RPBE//rev-vdW-DF2 gives the reaction star-C4* → CCC* + C* on Si-terminated tetragonal WSi2(112) (star-C4: three bare carbon atoms around a fourth) (remark: not checked against measurements; the surface itself rearranges) a ΔE of reaction with adsorbates at infinite separation of -0.52 eV.

ωB97M-V/C-PCM//B3LYP-D4 with no outer waters gives the aqueous half-reaction [RuOF4(H2O)] + 2 H⁺ + 2 e⁻ ⇌ [RuF4(H2O)2] (remark: the same calculation in ωB97M-V/SMD missed its lab check) a standard redox potential (vs. SHE) of 1.97 V.

HSE06 ΔSCF gives the mean line of the regular O atoms inside the amorphous SiO2 in a stack of amorphous SiO2 on rutile SnO2(101) (remark: one small model of the interface; includes this model's interface dipole) a core-level O 1s binding-energy shift (relative to the mean line inside the rutile SnO2) of 1.06 eV.

LC-ωPBE-D3(BJ)/SMD//B3LYP-D4 gives the aqueous SiH(GeH₃)₂-GeH₃ + HF reaction (Si–Ge cleavage, SiGe cluster model) (3 added explicit waters, c(etchant) = 1 mol/L, along the associative path) (remark: this method missed its lab check; in ωB97M-V/SMD it lies below a neighboring minimum, so is no barrier from that side) a Gibbs free energy of the first transition state (Si-F bond formation and 2 H transfers) relative to the separated reactants at 25 °C of 86.9 kJ mol⁻¹ and a Gibbs free energy change at 25 °C from the isolated reactants to the third transition state (transfer of hydrogen) of 105.4 kJ mol⁻¹.

r2SCAN + SOC gives orthorhombic Na₂Tl (C222₁) (r2SCAN-optimized geometry with lattice parameters a < c < b) (remark: its Fermi surface is small, so slight doping could change this greatly) a Fermi velocity averaged over the Fermi surface of 3.29 ×10⁵ m/s.

LDA on rescaled PBEsol geometries gives a cubic rhodium(132) slab (Fm3̄m) (non-reconstructed, misoriented from the (111) plane) (remark: not checked against measurements) a specific surface energy of 3.1 J/m2.

DFT (PBEsol) predicts that Pd_1 on bare monoclinic HfO₂(1̄11) (unreacted on the surface) (remark: the same calculation in r2SCAN+rVV10 missed its lab check) has a −E_ads, relative to the free atom (positive for stable adsorption) of 2.31 eV.

rev-vdW-DF2 predicts that an ordered monolayer of the thiol C8H18S (R-SH → RS* + ½ H2, R = octyl) on bare Ir(111) (3.93 molecules per nm², 1 per cell) (remark: this kind of calculation missed its lab check; such changes were mostly too negative) has a coating-induced work function change of -2.00 eV.

ωB97X-D3(BJ) gives gaseous Co(iPr-amd) (name: (N,N'-diisopropylacetamidinato)cobalt) a ZPVE of 6.671 eV.

rev-vdW-DF2 predicts that the band of the Si-H stretch of SiH bonded to three Si (2 modes per cell) at the reacting site before the step SiH3* → SiH* + H2(g) (at two bonded surface atoms (Si-SiH3 and Si-H)) on otherwise hydrogen-covered silicon (110) face (lateral cell size 1.3 nm²) has an average bond length for the stretching mode of 1.506 Å.

hybrid DFT (HSE06) gives interstitial P in alpha-Ga2O3 (R-3c) (with the pure elements as reservoirs) (remark: a lower state may be missing; an unsure finite-size correction; not checked against measurements) a defect formation energy with E_F halfway between the VBM and CBM of 0.34 eV, a favored charge state for the Fermi level at the gap center of 5 e and a formation energy at the VBM for charge state +5 of -11.26 eV.

PBEsol on r2SCAN geometries predicts that Al on Ru's site at the antiphase boundary on (110) in RuAl (Pm-3m) (with a shift of 1/2[1-11], after sliding sideways from the ideal structure) (remark: not checked against measurements; the reference site may not be converged) has an E_seg at the site nearest the fault plane, negative for binding of 0.008 eV and an E_seg at the most stable site near the fault, negative for binding of -0.025 eV.

rev-vdW-DF2 predicts that dissociation of adsorbed CH₃C into CH₂C* and H* on Si-terminated TaSi₂(101̄2) (remark: not checked against measurements) has a ΔE of reaction with adsorbates at infinite separation of 0.12 eV.

PBE0-D3(BJ)//ωB97X-D3(BJ) gives the gas-phase dissociation AlMe(NEt2) → AlMe + NEt2 (remark: not checked against measurements) a dissociation energy at 0 K of 2.35 eV.

transition-state theory on HSE06-D3(BJ)//r2SCAN+rVV10 predicts that the reaction SiH4(g) → SiH3* + H* (dissociative adsorption; SiH3 goes to the P atom and H to the Ga atom) at two bonded surface atoms (bare Ga and bare P) on bare GaP (110) surface (periodic cell with a 1.25 nm² cross section) (remark: r2SCAN+rVV10 missed its lab check on barriers) has a base-10 logarithm of the forward reaction rate (s⁻¹ per vacant site) for the gaseous reactant at 1 Torr and 400 °C of -2.5, a base-10 logarithm of the forward reaction rate (s⁻¹ per vacant site) for the gaseous reactant at 1 Torr and 550 °C of -1.6, a base-10 logarithm of the forward reaction rate (s⁻¹ per vacant site) for the gaseous reactant at 1 Torr and 700 °C of -0.9, a log10 of the first-order rate constant in s⁻¹ for barrier crossing from the adsorbed state at 400 °C of 3.5, a log10 of the first-order rate constant in s⁻¹ for barrier crossing from the adsorbed state at 550 °C of 4.9 and a log10 of the first-order rate constant in s⁻¹ for barrier crossing from the adsorbed state at 700 °C of 5.8.

DFT (r2SCAN) gives the Ga vacancy at the threading edge (a-type) dislocation in GaN (P63mc) (Burgers vector 1/3⟨11-20⟩, line along [0001], glide plane (1-100), core structure: 5/7 ring, one defect per 10.4 Å of line) (remark: not checked against measurements) a Fermi level above the bulk VBM at which the defect at the core changes between charge states +1 and 0 of 1.21 eV, a Fermi level above the bulk VBM at which the defect at the core changes between charge states 0 and -1 of 1.83 eV, a bulk defect level (+1/0) above E_v of 0.06 eV, a bulk defect level (0/-1) above E_v of 1.00 eV, a bulk defect level (-1/-2) above E_v of 1.33 eV and a bulk defect level (-2/-3) above E_v of 1.77 eV.

RPBE//rev-vdW-DF2 gives O elimination from cyclo[C(CH₂CH₃)(O)CHCHCHCH]* to give (EtCp)* + O* on Ni(111) an activation energy from the adsorbed reactant of 0.44 eV.

hybrid DFT (HSE06) predicts that an In vacancy with added 2 H near the interface of amorphous HfO2 on amorphous In3GaZn2O8 (3.2 Å into the amorphous In3GaZn2O8 from interface 1) (remark: one site in one model; this method missed its lab check) has a Fermi-contact term A_iso for O-17, atom of highest spin density, q = +3 of -43.2 MHz.

CCSD(T)//ωB97X-D3(BJ) gives gaseous Se(iPr)2 (name: diisopropylselenium) (remark: not checked against measurements; the ion is at best metastable) an AEA (anion consists of loosely bound fragments) of -0.45 eV and a vertical photodetachment energy of the anion (loosely associated fragments) of 2.07 eV.

HSE06 on r2SCAN geometries gives an O atom (bonded to 2 In and 1 Ga; 3.91 Å from the defect) at interstitial H (charge -1; as H on metal; nearest metals In at 1.9 Å, In at 2.1 Å, Ga at 3.1 Å, Ga at 3.1 Å and Zn at 3.4 Å) in a-InGaZnO₄ at a low density of 5.24 g/cm³ (remark: such values missed their lab check; a learned potential made the glass; usually not the lowest form at this charge) a NQCC C_Q for ¹⁷O of 6.10 MHz.

PBE0-D3(BJ)//ωB97X-D3(BJ) predicts that the gas-phase dissociation SnHF2 → SnHF + F (remark: not checked against measurements) has a dissociation energy at 0 K of 3.47 eV.

LAK on r2SCAN geometries predicts that a Ga atom (bonded to 4 O at 1.80 to 1.85 Å) in amorphous mixed oxide of indium, gallium and zinc in the atomic proportions 1:3:2 (defect-free, melt-quenched sample 7) (remark: such values missed their lab check; a learned potential made the glass) has a C_Q(⁷¹Ga) of -9.0 MHz.

DFT (r2SCAN) gives an In atom (bonded to 6 O; 3.90 Å from the defect) at an O vacancy holding one H (charge +1; as H on metal; the missing O was bonded to 1 In, 1 Ga and 1 Zn; nearest metals Ga at 1.8 Å, In at 2.3 Å, Zn at 2.6 Å, Ga at 3.3 Å and Zn at 3.5 Å) in amorphous In-Ga-Zn oxide (In:Ga:Zn = 2:1:1) (remark: such values missed their lab check, which had only other elements; a learned potential made the glass) a ¹¹⁵In quadrupolar coupling constant C_Q of 239 MHz and an EFG asymmetry parameter η of 0.72.

DFT (r2SCAN) gives an O atom (bonded to 2 In and 1 Ga; 2.35 Å from the defect) at interstitial H (charge -1; as a hydroxyl; nearest metals In at 2.6 Å, In at 2.6 Å, Ga at 2.7 Å, Zn at 2.8 Å and In at 3.1 Å) in amorphous mixed oxide of indium, gallium and zinc in the atomic proportions 3:1:2 (remark: not checked against measurements; a learned potential made the glass; it may ionize in a larger cell; metals trap two of the electrons, and in HSE06 such forms are almost never as stable as charge +1; without the cell's charged background, about 0.2 eV higher per unit of positive charge; with the core hole its sign may differ) a ΔE_B(O 1s, initial state) with respect to the pristine-film O average of 0.26 eV and a ΔE_B(O 1s, initial state) with respect to the same site in the defect-free cell of -0.07 eV.

optB88-vdW on rev-vdW-DF2 geometries gives an ordered monolayer of the sulfonic acid C12H26O3S (R-SO3H → RSO3* + H*, R = dodecyl, H* on a surface anion) on adsorbate-free α-Al₂O₃(0001) (3.41 molecules per square nanometre, with 2 in the computational cell) (remark: not checked against measurements) a monolayer formation energy per molecule from the uncoated substrate and the vapor (negative values favorable) of -4.39 eV.

ωB97X-D3(BJ) predicts that the reactant complex of the gas-phase abstraction Pt(MeCp)(CH3)3 + H → Pt(cyclo[C(CH2)CHCHCHCH])(CH3)3 + H2 (doublet) has a scissile C–H bond distance of 1.10 Å, a C-H Mayer bond order (bond broken by the reaction) of 0.95, an internuclear distance R(H–H) of the bond created by the reaction of 3.26 Å and a MBO(H–H) for the bond made in the reaction of 0.00.

ωB97M-V//ωB97X-D3(BJ) predicts that ion-pair production in the gas phase (e + InBr₂I → InBrI⁺ + Br⁻ + e) (remark: not checked against measurements) has a thermodynamic threshold (T = 0 K) of 7.44 eV.

PBE0-D3(BJ)/SMD//B3LYP-D4 predicts that the aqueous MoO₂(OH)-OMoO₂OH + HF reaction (Mo–O cleavage, MoO₃ cluster model) (with 3 extra explicit water molecules and 1 M etchant, route where the new group first attaches to the metal) (remark: this method missed its lab check; the change with temperature is unreliable; the metal has fewer neighbors than in many solids, so may react far more easily than its film; the metal may hold too few waters; ωB97M-V's barriers on metals are below measured ones; forms with a further bridge, which can be much lower, were left out) has a log10 of the reaction rate per bond in 1/s from the Eyring equation at 80 °C with 1 M etchant of 6.4.

B3LYP-D4/C-PCM gives the first transition state in the aqueous cleavage of the Si-O bond of Si(OH)F2-OH by HF (3 further explicit waters, etchant at 1 mol/L, associative path; at this point: Si-F forms and H transfer) a Si–O distance to the leaving group of 1.616 Å, an absolute value of the imaginary frequency of 220 1/cm, a forming Si–F bond distance of 2.254 Å and an angle θ between the incipient bond and the bond to the leaving group (LG) of 85 deg.

r2SCAN with semicore states predicts that a Ga atom (bonded to 5 O at 1.88 to 2.09 Å) in amorphous mixed oxide of indium, gallium and zinc in the atomic proportions 2:2:1 (defect-free, melt-quenched sample 1) (remark: such values missed their lab check; a learned potential made the glass) has a C_Q(⁷¹Ga) of -8.0 MHz.

r2SCAN+rVV10 predicts that one H2O molecule in amorphous SiO2 of low density (at one cell's lowest site, centred 2.45 Å from the nearest atom of the undisturbed glass, closest contact H to O 2.06 Å) (remark: not checked against measurements; the glass is a bond-switching model) has a solution energy E_sol (gas-phase reference, negative = bound) of -0.56 eV and a zero-point vibrational energy (ZPVE) correction to the solution energy of 0.13 eV.

DFT (r2SCAN) gives charge-compensated Ba-doped tetragonal HfO₂ (P42/nmc) with Ba on 3.12% of cation sites and vacancies on 1.56% of O sites (in-plane lattice fixed to the polar phase's (111) plane at +1% biaxial strain, most stable orientation of this phase, one Hf₃₁BaO₆₃ special quasirandom structure) (remark: the same calculation in r2SCAN+rVV10 missed its lab check; the tetragonal cell is distorted, and is tetragonal only on average) a mean static k value at fixed strain of 31.4, an out-of-plane static permittivity at fixed strain, fourfold axis about 55° from the film normal of 25.9, a minimum principal static dielectric constant (clamped, constant strain) of 25.2, an intermediate principal clamped static permittivity ε^S of 30.2 and a highest principal static relative permittivity at constant strain of 38.8.